{"compound": "interstitial B atom in the vicinity of the a-SiO2/a-InGaZnO4 interface", "system": "site in a-SiO2 at 0.6 Å from interface no. 2, coordinated by 3 O in the +3 state and by 3 O in the +1 state", "method": "HSE06", "remark": "one site in one model; one charge is only metastable; includes a wider rearrangement of the stack; the defect moves or rebonds away from this site; not converged with the cell's size; an unsure charge correction; this method missed its lab check; includes rebonding", "ΔQ (+3/+1) [amu^½ Å]": 33.6}